{"compound": "a-InGaZnO4 (low density, 4.75 g/cc)", "system": "O atom (of a hydroxyl; neighbours Zn at 2.01 Å (which has 4 O), Ga at 2.15 Å (5 O), In at 2.30 Å (5 O); H at 0.993 Å; 0.99 Å from the defect) at interstitial H (charge +1; as a hydroxyl; nearest metals Zn at 2.5 Å, Ga at 2.6 Å, Zn at 2.6 Å, In at 2.6 Å and In at 2.8 Å), 1 eV broadening, energies calibrated against the measured ZnO peak", "method": "LAK with a full core hole on r²SCAN geometries", "remark": "such values missed their lab check; a learned potential made the glass", "O K-edge absorption onset at a cross section of 0.25 Mb [eV]": 533.67, "O K-edge XAS intensity-weighted average energy (IWAE, 528–548 eV) [eV]": 539.29, "E_peak (O K-edge XAS, peak 1 of 2) [eV]": 535.1, "energy of the 2nd of 2 peaks in the O K-edge XANES [eV]": 537.9}
{"compound": "amorphous mixed oxide of indium, gallium and zinc in the atomic proportions 2:3:1", "system": "O atom (neighbours Zn at 2.01 Å (which has 3 O), In at 2.12 Å (5 O), In at 2.15 Å (6 O), In at 2.30 Å (6 O); 2.71 Å from the defect) at an O vacancy (charge 0; the missing O was bonded to 2 In, 1 Ga and 1 Zn; nearest metals Zn at 1.6 Å, Ga at 1.7 Å, In at 2.4 Å, In at 2.6 Å and In at 3.5 Å), 1 eV broadening, energies calibrated against the measured ZnO peak", "method": "r²SCAN with a full core hole", "remark": "such values missed their lab check; a learned potential made the glass", "O K-edge absorption onset at a cross section of 0.25 Mb [eV]": 531.62, "O K-edge XAS intensity-weighted average energy (IWAE, 528–548 eV) [eV]": 538.26, "E_peak (O K-edge XAS, peak 1 of 2) [eV]": 533.5, "energy of the 2nd of 2 peaks in the O K-edge XANES [eV]": 539.0}
{"compound": "amorphous mixed oxide of indium, gallium and zinc in the atomic proportions 1:1:4", "system": "O atom (neighbours Ga at 1.83 Å (which has 4 O), Zn at 1.93 Å (4 O), Zn at 1.94 Å (4 O)), quenched structure 5, no defects, broadening of 1 eV, energy axis shifted so the ZnO peak matches experiment", "method": "r²SCAN with half a core hole", "remark": "such values missed their lab check; a learned potential made the glass", "O K-edge absorption onset at a cross section of 0.25 Mb [eV]": 532.09, "O K-edge XAS intensity-weighted average energy (IWAE, 528–548 eV) [eV]": 539.07, "E_peak (O K-edge XAS, peak 1 of 3) [eV]": 535.8, "energy of the 2nd of 3 peaks in the O K-edge XANES [eV]": 541.9, "energy position of peak 3 of 3 in the O K-edge absorption spectrum [eV]": 547.1}
{"compound": "amorphous mixed oxide of indium, gallium and zinc in the atomic proportions 1:2:1", "system": "O atom (neighbours Ga at 1.86 Å (which has 4 O), Ga at 1.93 Å (4 O), Ga at 2.14 Å (5 O), Zn at 2.24 Å (6 O)), quenched structure 7, no defects, broadening of 1 eV, energy axis shifted so the ZnO peak matches experiment", "method": "r²SCAN with a full core hole", "remark": "such values missed their lab check; a learned potential made the glass", "O K-edge absorption onset at a cross section of 0.25 Mb [eV]": 532.70, "O K-edge XAS intensity-weighted average energy (IWAE, 528–548 eV) [eV]": 538.52, "E_peak (O K-edge XAS, peak 1 of 2) [eV]": 534.6, "energy of the 2nd of 2 peaks in the O K-edge XANES [eV]": 538.0}
{"compound": "amorphous mixed oxide of indium, gallium and zinc in the atomic proportions 2:2:1", "system": "O atom (of a hydroxyl; neighbours Zn at 1.99 Å (which has 4 O), In at 2.15 Å (6 O); H at 0.986 Å; 0.99 Å from the defect) at interstitial H (charge +1; as a hydroxyl; nearest metals Zn at 2.3 Å, Zn at 2.5 Å, In at 2.7 Å, Ga at 2.9 Å and Ga at 3.0 Å), 1 eV broadening, energies calibrated against the measured ZnO peak", "method": "r²SCAN with a full core hole", "remark": "such values missed their lab check; a learned potential made the glass; includes a lasting rearrangement of the glass", "O K-edge absorption onset at a cross section of 0.25 Mb [eV]": 533.25, "O K-edge XAS intensity-weighted average energy (IWAE, 528–548 eV) [eV]": 539.38, "E_peak (O K-edge XAS, peak 1 of 2) [eV]": 536.7, "energy of the 2nd of 2 peaks in the O K-edge XANES [eV]": 539.1}
{"compound": "amorphous In-Ga-Zn oxide (In:Ga:Zn = 3:1:2)", "system": "O atom (neighbours Zn at 1.97 Å (which has 4 O), Zn at 1.99 Å (4 O), In at 2.14 Å (6 O), In at 2.21 Å (5 O)), defect-free, quenched sample 5, 1 eV broadening, energy scale calibrated to ZnO's measured peak", "method": "r²SCAN with a full core hole", "remark": "such values missed their lab check; a learned potential made the glass", "O K-edge absorption onset at a cross section of 0.25 Mb [eV]": 532.18, "O K-edge XAS intensity-weighted average energy (IWAE, 528–548 eV) [eV]": 538.22, "E_peak (O K-edge XAS, peak 1 of 2) [eV]": 534.0, "energy of the 2nd of 2 peaks in the O K-edge XANES [eV]": 537.0}
{"compound": "amorphous In-Ga oxide (In:Ga = 1:2)", "system": "O atom (neighbours Ga at 1.84 Å (which has 4 O), Ga at 1.87 Å (5 O), Ga at 1.89 Å (6 O)), defect-free, quenched sample 6, 1 eV broadening, energy scale calibrated to ZnO's measured peak", "method": "LAK with a full core hole on r²SCAN geometries", "remark": "such values missed their lab check; a learned potential made the glass", "O K-edge absorption onset at a cross section of 0.25 Mb [eV]": 532.72, "O K-edge XAS intensity-weighted average energy (IWAE, 528–548 eV) [eV]": 539.51, "E_peak (O K-edge XAS, peak 1 of 2) [eV]": 534.4, "energy of the 2nd of 2 peaks in the O K-edge XANES [eV]": 541.9}
{"compound": "amorphous mixed oxide of indium, gallium and zinc in the atomic proportions 3:2:1", "system": "O atom (neighbours Ga at 1.91 Å (which has 5 O), In at 2.12 Å (6 O), In at 2.22 Å (6 O), In at 2.45 Å (6 O)), quenched structure 7, no defects, broadening of 1 eV, energy axis shifted so the ZnO peak matches experiment", "method": "r²SCAN with half a core hole", "remark": "such values missed their lab check; a learned potential made the glass", "O K-edge absorption onset at a cross section of 0.25 Mb [eV]": 531.33, "O K-edge XAS intensity-weighted average energy (IWAE, 528–548 eV) [eV]": 538.96, "E_peak (O K-edge XAS, peak 1 of 4) [eV]": 533.0, "energy of the 2nd of 4 peaks in the O K-edge XANES [eV]": 536.0, "energy position of peak 3 of 4 in the O K-edge absorption spectrum [eV]": 537.5, "O K-edge XAS peak position (4th of 4 peaks) [eV]": 539.3}